Ba3Ru2Sn7 (Cmmm) was studied in r²SCAN, where its formation energy equals -0.42 eV per atom.
Within r²SCAN+U+rVV10, BaCaCl8Mn2 (P-3) is found to have a formation energy of -2.13 eV per atom.
Rb2ZrIBr5 (I4mm) was studied in r²SCAN+rVV10, where its formation energy equals -1.78 eV per atom.
LaFe2B6 (Immm) was studied in r²SCAN, where its formation energy equals -0.40 eV per atom.
Within r²SCAN, Nb2Ru3Zr (P4/mmm) is found to have a formation energy of -0.37 eV per atom.
Within r²SCAN, In2Pd8Sb (C2/m) is found to have a formation energy of -0.45 eV per atom.
FeCoRhZn (F-43m) was studied in r²SCAN, where its formation energy equals -0.22 eV per atom.
Within r²SCAN, SrPt2CuAl (I-4m2) is found to have a formation energy of -0.75 eV per atom.
LiNpO3Rb (Cmcm) was studied in r²SCAN+U, where its formation energy equals -2.72 eV per atom.
Within r²SCAN, Ag4InMg3 (P4/mmm) is found to have a formation energy of -0.19 eV per atom.
Fe14SiV (Cmmm) was studied in r²SCAN, where its formation energy equals -0.09 eV per atom.
Within r²SCAN, AuIrLa6Ru2 (R3) is found to have a formation energy of -0.47 eV per atom.